Computed values

ωB97X-D3(BJ) gives the gas-phase abstraction reaction of H atoms with MoF₆ to give MoF₅ and HF a molar activation entropy from infinitely separated reactants along the doublet reaction path at 1 bar and 298 K of -69.5 J/(mol K) and a ZPE contribution to ΔH‡ relative to the separated reactants on the doublet surface of 3.3 kJ mol⁻¹.
ωB97X-D3(BJ) gives the gas-phase reaction HF + Si(NH2)(OSiH3)3 → NH3 + SiF(OSiH3)3 (second reactant: a molecular model of an amino group on oxide; surface modeled: silicon oxynitride) an activation entropy at 298 K and 1 bar relative to the separated reactants on the singlet surface of -179.2 J/(mol K) and a zero-point energy correction to the activation enthalpy from separated reactants (singlet pathway) of 16.1 kJ mol⁻¹.
ωB97X-D3(BJ) gives the gas-phase silylation reaction SiH₂I₂ + Si₂H₆ → SiH₃SiHI₂ + SiH₄ an activation entropy at 298 K and 1 bar relative to the separated reactants on the singlet surface of -172.6 J/(mol K) and a zero-point energy correction to the activation enthalpy from separated reactants (singlet pathway) of 8.4 kJ mol⁻¹.
ωB97X-D3(BJ) predicts that the protonolysis reaction ZnCl₂(g) + HI(g) → ZnClI(g) + HCl(g) has an activation entropy at 298 K and 1 bar relative to the separated reactants on the singlet surface of -119.8 J/(mol K) and a zero-point energy correction to the activation enthalpy from separated reactants (singlet pathway) of -2.6 kJ mol⁻¹.
ωB97X-D3(BJ) predicts that the gas-phase abstraction Ta((CH3)3CN)(N(CH3)2)3 + H → Ta(CH3C(CH2)(CH3)N)(N(CH3)2)3 + H2 has a molar activation entropy from infinitely separated reactants along the doublet reaction path at 1 bar and 298 K of -79.5 J/(mol K) and a ZPE contribution to ΔH‡ relative to the separated reactants on the doublet surface of -7.1 kJ mol⁻¹.
ωB97X-D3(BJ) gives the gas-phase reaction Al(CH3)3 + HOSiH2OSiH2OH → Al(OSiH2OSiH2OH)(CH3)2 + CH4 (path: proton relay through the neighboring OH; second reactant: a molecular model of a pair of neighbouring silanols; surface modeled: silica) an activation entropy at 298 K and 1 bar relative to the separated reactants on the singlet surface of -191.2 J/(mol K) and a zero-point energy correction to the activation enthalpy from separated reactants (singlet pathway) of -1.5 kJ mol⁻¹.
ωB97X-D3(BJ) predicts that the gas-phase oxidative addition IrCp(CO) + SiH2Cl2 → IrH(SiHCl2)Cp(CO) has a transition-state entropy relative to the separated reactants at 298 K and 1 bar for the triplet pathway of -170.5 J/(mol K) and a ZPE correction to ΔH‡ (triplet surface, relative to separated reactants) of -1.1 kJ mol⁻¹.
ωB97X-D3(BJ) predicts that the vapor-phase conversion of IrF₆ and Al(CH₃)₂Cl into IrClF₅ and Al(CH₃)₂F by exchange of ligands has an activation entropy at 298 K and 1 bar (from separated reactants, quartet path) of -138.2 J/(mol K) and a zero-point contribution to the activation enthalpy (from separated reactants, quartet path) of -4.3 kJ/mol.
ωB97X-D3(BJ) gives the vapor-phase conversion of SiH(CH₃)₃ and Si₂H₆ into SiH₂(CH₃)₂ and CH₃SiH₂SiH₃ by exchange of ligands an activation entropy at 298 K and 1 bar relative to the separated reactants on the singlet surface of -168.1 J/(mol K) and a zero-point energy correction to the activation enthalpy from separated reactants (singlet pathway) of 8.0 kJ mol⁻¹.
ωB97X-D3(BJ) gives the gas-phase reaction Hf(MeCp)2(CH3)2 + Si(OH)(NH2)3 → Hf(OSi(NH2)3)(MeCp)(CH3)2 + MeCpH (second reactant: a molecular model of a silanol on nitride; surface modeled: silicon nitride; MeCpH: 1-methylcyclopentadiene) an activation entropy at 298 K and 1 bar relative to the separated reactants on the singlet surface of -198.7 J/(mol K) and a zero-point energy correction to the activation enthalpy from separated reactants (singlet pathway) of -11.4 kJ mol⁻¹.
ωB97X-D3(BJ) predicts that the gas-phase reaction MoCl5 + cyclo[NHSiH2NHSiH2] → Mo(NHSiH2NHSiH2Cl)Cl4 (second reactant: a molecular model of a silazane ring of two Si; surface modeled: silicon nitride) (remark: a structure keeps a stray imaginary mode) has a molar activation entropy from infinitely separated reactants along the doublet reaction path at 1 bar and 298 K of -199.1 J/(mol K) and a ZPE contribution to ΔH‡ relative to the separated reactants on the doublet surface of 9.8 kJ mol⁻¹.
ωB97X-D3(BJ) gives the gas-phase abstraction ScBr3 + SiH3 → ScBr2 + SiH3Br a molar activation entropy from infinitely separated reactants along the doublet reaction path at 1 bar and 298 K of -149.3 J/(mol K) and a ZPE contribution to ΔH‡ relative to the separated reactants on the doublet surface of 7.0 kJ mol⁻¹.